Simulation summary

1. YNbN2 (P63/mmc, No. 194): r2SCAN, quasi-harmonic to first order mean linear thermal expansion coefficient at room temperature from r2SCAN 5.6 10⁻⁶/K, mean linear CTE (300–1000 K, r2SCAN) 6.7 10⁻⁶/K, thermodynamic Gruneisen parameter γth at room temperature from the r2SCAN meta-GGA 1.57, (∂P/∂T)_V at room temperature (r2SCAN) 4.02 MPa/K
2. Hf3TiNi2 (Fd-3m, No. 227): r2SCAN, quasi-harmonic to first order mean linear thermal expansion coefficient at room temperature from r2SCAN 10.7 10⁻⁶/K, mean linear CTE (300–1000 K, r2SCAN) 11.1 10⁻⁶/K, thermodynamic Gruneisen parameter γth at room temperature from the r2SCAN meta-GGA 1.82, (∂P/∂T)_V at room temperature (r2SCAN) 4.39 MPa/K
3. InAl4N5 (P21, No. 4): r2SCAN+rVV10, quasi-harmonic to first order mean linear thermal expansion coefficient at room temperature from r2SCAN 3.3 10⁻⁶/K, mean linear CTE (300–1000 K, r2SCAN) 5.1 10⁻⁶/K, thermodynamic Gruneisen parameter γth at room temperature from the r2SCAN meta-GGA 0.82, (∂P/∂T)_V at room temperature (r2SCAN) 1.92 MPa/K
4. CoAlO3 (R3c, No. 161): r2SCAN, quasi-harmonic to first order mean linear thermal expansion coefficient at room temperature from r2SCAN 5.0 10⁻⁶/K, mean linear CTE (300–1000 K, r2SCAN) 7.0 10⁻⁶/K, thermodynamic Gruneisen parameter γth at room temperature from the r2SCAN meta-GGA 1.22, (∂P/∂T)_V at room temperature (r2SCAN) 3.83 MPa/K